Simulation summary

According to r2SCAN with semicore states, an O atom (bonded to 1 In, 1 Ga and 1 Zn at 1.78 to 2.15 Å) in amorphous InGaZnO4 of low density (5.53 g/cm³) (defect-free, quenched sample 4) (remark: such values missed their lab check; a learned potential made the glass) has a quadrupole coupling C_Q of ¹⁷O of 5.35 MHz. According to HSE06 on r2SCAN geometries, an O atom (bonded to 1 Ga and 3 Zn at 1.87 to 2.26 Å) in amorphous mixed oxide of indium, gallium and zinc in the atomic proportions 3:1:2 (sample 5, generated by quenching, no defect introduced) (remark: such values missed their lab check; a learned potential made the glass) has a quadrupole coupling C_Q of ¹⁷O of -4.02 MHz. At the DFT (r2SCAN) level, an O atom (bonded to 3 In at 2.06 to 2.25 Å) in amorphous mixed oxide of indium, gallium and zinc in the atomic proportions 4:2:3 (sample 6, generated by quenching, no defect introduced) (remark: such values missed their lab check; a learned potential made the glass) shows a quadrupole coupling C_Q of ¹⁷O of -4.41 MHz and a field-gradient asymmetry η of 0.74. At the LAK on r2SCAN geometries level, an O atom (bonded to 1 Ga and 3 Zn at 1.86 to 2.02 Å) in amorphous mixed oxide of indium, gallium and zinc in the atomic proportions 1:1:2 (sample 5, generated by quenching, no defect introduced) (remark: such values missed their lab check; a learned potential made the glass) shows a quadrupole coupling C_Q of ¹⁷O of 2.87 MHz. According to DFT (r2SCAN), an O atom (bonded to 3 Ga; 2.86 Å from the defect) at an O vacancy holding one H (charge +1; as H on metal; the missing O was bonded to 3 Ga; nearest metals Ga at 1.7 Å, Ga at 1.9 Å, Ga at 2.1 Å, Ga at 3.3 Å and Ga at 3.4 Å) in amorphous Ga2O3 (remark: such values missed their lab check; a learned potential made the glass) has a quadrupole coupling C_Q of ¹⁷O of 6.49 MHz and a field-gradient asymmetry η of 0.34. According to DFT (r2SCAN), an O atom (bonded to 2 In and 2 Zn; 3.74 Å from the defect) at an O vacancy holding two H (charge 0; as two H on metals; the missing O was bonded to 4 In; nearest metals In at 2.2 Å, In at 2.2 Å, In at 2.2 Å, In at 2.3 Å and In at 3.7 Å) in amorphous mixed oxide of indium, gallium and zinc in the atomic proportions 4:1:1 (remark: such values missed their lab check; a learned potential made the glass; includes a lasting rearrangement of the glass) has a quadrupole coupling C_Q of ¹⁷O of 2.56 MHz and a field-gradient asymmetry η of 0.74. At the DFT (r2SCAN) level, an O atom (bonded to 2 In and 2 Ga; to 1 In and 2 Ga without the defect; 2.87 Å from the defect) at an O vacancy (charge +2; the missing O was bonded to 2 In and 1 Ga; nearest metals In at 2.3 Å, Ga at 2.4 Å, In at 2.4 Å, In at 2.7 Å and Ga at 3.5 Å) in amorphous mixed oxide of indium, gallium and zinc in the atomic proportions 2:1:1 (remark: such values missed their lab check; a learned potential made the glass; includes a lasting rearrangement of the glass) shows a quadrupole coupling C_Q of ¹⁷O of -2.35 MHz and a field-gradient asymmetry η of 0.32. At the DFT (r2SCAN) level, an O atom (bonded to 1 In and 2 Ga; 2.82 Å from the defect) at interstitial H (charge -1; as H on metal; nearest metals Zn at 1.8 Å, In at 1.9 Å, Ga at 2.7 Å, In at 3.2 Å and Ga at 3.2 Å) in amorphous In-Ga-Zn oxide (In:Ga:Zn = 1:3:2) (remark: such values missed their lab check; a learned potential made the glass; usually not the lowest form at this charge) shows a quadrupole coupling C_Q of ¹⁷O of -5.26 MHz and a field-gradient asymmetry η of 0.66. At the LAK on r2SCAN geometries level, an O atom (bonded to 2 In and 1 Ga; 2.67 Å from the defect) at interstitial H (charge +1; as a hydroxyl; nearest metals In at 2.7 Å, In at 2.8 Å, In at 2.8 Å, In at 3.0 Å and In at 3.0 Å) in amorphous In-Ga oxide (In:Ga = 3:1) (remark: such values missed their lab check; a learned potential made the glass; includes a lasting rearrangement of the glass) shows a quadrupole coupling C_Q of ¹⁷O of 4.43 MHz. According to LAK on r2SCAN geometries, an O atom (bonded to 3 In; 2.97 Å from the defect) at an O vacancy (charge +2; the missing O was bonded to 4 In; nearest metals In at 2.2 Å, In at 2.4 Å, In at 2.4 Å, In at 2.7 Å and In at 4.0 Å) in In2O3 in the amorphous phase (remark: such values missed their lab check; a learned potential made the glass) has a quadrupole coupling C_Q of ¹⁷O of 5.65 MHz. According to HSE06 on r2SCAN geometries, an O atom (bonded to 2 In and 2 Zn; 3.23 Å from the defect) at interstitial H (charge -1; as H on metal; nearest metals Zn at 1.7 Å, Zn at 1.7 Å, In at 2.7 Å, In at 3.0 Å and Zn at 3.0 Å) in amorphous ternary oxide containing indium and zinc in a mole ratio of 1 to 5 (remark: such values missed their lab check; a learned potential made the glass; usually not the lowest form at this charge) has a quadrupole coupling C_Q of ¹⁷O of -2.57 MHz.